crystal & symmetry & system & method & remark & total magnetic moment per atom [Bohr magnetons per atom] \\
\hline
ScFeCl6 & R3 & - & HSEsol & - & 0.62 \\
Co10Ag3Pd & Pm & - & LDA & - & 1.20 \\
Mg3Au & - & thin (0001)-oriented layer, approximately 8 Å thick, with Mn on the outermost Mg sites & PBE & - & 1.05 \\
Fe3RuZn2Ge2 & I4mm & - & PBE & - & 0.35 \\
MnIrGe2 & P6/mmm & - & RPBE & - & 0.44 \\
MnS & I4/mmm & - & PBEsol & - & 2.07 \\
B20 MnSi & P213 & (001) surface, 4.5 Å film & PBEsol & - & 1.11 \\
NiWO4 & P2/c & (001)-oriented surface, 4.9-Å-thick slab & PBEsol+U & not the ground state & 0.33 \\
tetragonal FeTe & - & - & LDA & - & 1.15 \\
ZrTiCoSi2 & I-4m2 & (100) surface, 5.7 Å film & r2SCAN & - & 0.41 \\
Mn3IrN & R-3m & - & PBE+rVV10L & not the ground state & 1.75 \\
AuCrS2 & R-3m & (11-20) surface, 7.1 Å film & PBE & - & 0.75 \\